Simulation summary

RPBE gives a single Mo adatom on Co(0001) with a quarter monolayer of S (remark: the added element's arrangement is assumed) a closest Co separation at the diffusion saddle point (lowest-barrier hop) of 2.25 Å, a perpendicular height at the transition state for the most favourable hop, referenced to the clean surface's highest atom of 0.10 Å, a QTAIM (Bader) charge at the saddle point of the lowest-barrier hop of 0.83 e and an absolute Hirshfeld spin moment of the adatom at the saddle point of the easiest hop of 0.81 μ_B.